First-principles data

DFT-r2SCAN run on WMoC2 in P-6m2, No. 187, (11-20) facet finished: surface energy per unit area = 3.8 J m⁻²
DFT-r2SCAN run on Ti8Sb in R-3, No. 148, (22-43) facet finished: surface energy per unit area = 1.8 J m⁻²
DFT-r2SCAN run on Cd8Al8Sb7PTe8 in P1, No. 1, (2-15) facet finished: surface energy per unit area = 0.4 J m⁻²
r2SCAN+rVV10 run on ZrFeSi in Pnma, (201) surface finished: surface energy per unit area = 2.8 J m⁻²
DFT-r2SCAN run on Ni3Ir2 in C2/m, No. 12, (21-1) facet finished: surface energy per unit area = 2.3 J m⁻²
DFT-r2SCAN run on Y5Nb2O12 in P-1, (011) surface (remark: may be polar) finished: surface energy per unit area = 1.3 J m⁻²
DFT-r2SCAN run on tetragonal BaTiO3 in P4mm, No. 99, (100) facet finished: surface energy per unit area = 1.2 J m⁻²
DFT-r2SCAN run on Hf6Ni7Al16 in Fm-3m, No. 225, (331) facet, without spin polarization finished: surface energy per unit area = 2.0 J m⁻²
DFT-r2SCAN run on Mg8Se7S in F-43m, (211) surface finished: surface energy per unit area = 0.8 J m⁻²
r2SCAN+rVV10 run on tetragonal SiS2, (110) facet finished: surface energy per unit area = 0.8 J m⁻²
r2SCAN+rVV10 run on TaSb7F40 in P-1, No. 2, (-111) facet finished: surface energy per unit area = 0.1 J m⁻²
DFT-r2SCAN run on Zr4Zn2S in C2/m, No. 12, (20-1) facet finished: surface energy per unit area = 1.6 J m⁻²
DFT-r2SCAN run on Zr6Sb2N in C2/m, No. 12, (11-1) facet finished: surface energy per unit area = 1.7 J m⁻²
r2SCAN+rVV10 run on Pr2ZnBi4 in P-4m2, No. 115, (112) facet finished: surface energy per unit area = 0.8 J m⁻²
DFT-r2SCAN run on Lu3AlO6 in R-3, No. 148, (12-32) facet finished: surface energy per unit area = 1.6 J m⁻²
DFT-r2SCAN run on SrAg2Au4 in I4/mmm, (112) surface finished: surface energy per unit area = 0.8 J m⁻²
DFT-r2SCAN run on Ti4CuN2 in Cmcm, No. 63, (023) facet finished: surface energy per unit area = 2.2 J m⁻²
r2SCAN+rVV10 run on Zn3TeSe2 in Imm2, No. 44, (132) facet finished: surface energy per unit area = 0.5 J m⁻²
DFT-PBEsol run on VCr in Pm-3m, No. 221, (111) facet, without spin polarization finished: surface energy per unit area = 3.6 J m⁻²
DFT-r2SCAN run on BaGa in R-3m, No. 166, (01-18) facet finished: surface energy per unit area = 0.5 J m⁻²
DFT-r2SCAN run on Rh2HfIn in I4/mmm, No. 139, (110) facet finished: surface energy per unit area = 2.1 J m⁻²
DFT-r2SCAN run on Mg2AsN3 in Cmc21, No. 36, (100) facet finished: surface energy per unit area = 1.5 J m⁻²
DFT-r2SCAN run on Y4Pt3Ga in Pm, (100) surface finished: surface energy per unit area = 1.2 J m⁻²
r2SCAN+rVV10 run on Hf3ZnO in Cmcm, (150) surface finished: surface energy per unit area = 2.1 J m⁻²